Computed values

m-HfO2, S_{O}-Si_{Hf} associate, charge +1, spin 1/2, on the O site with 4 Hf at a mean 2.20 Å, about C1 symmetry, nucleus: Hf with 6 O at 1.99 to 2.22 Å and 1 S at 2.57 Å, 2.57 Å from the atom with the most spin by PBEsol on HSE06 geometries (remark: this charge is never the stable one; the isotropic part lacks core polarization) → Hf-177 isotropic HFCC 6.03 MHz, axial part (A∥ − A_iso)/2 of the ¹⁷⁷Hf hyperfine tensor 4.69 MHz